r²SCAN on HSE06 geometries gives Ca on Al's site next to La on Al's site in α-Al2O3 (R-3c) (charge 0, spin 1/2, about C1 symmetry, nucleus: Ca with 6 O at 2.03 to 2.47 Å, part of the defect, 2.47 Å from the atom with the most spin) (remark: the isotropic part lacks core polarization) an isotropic ⁴³Ca hyperfine coupling a of 3.29 MHz and an anisotropic ⁴³Ca hyperfine constant b (A∥ = a + 2b) of -0.31 MHz.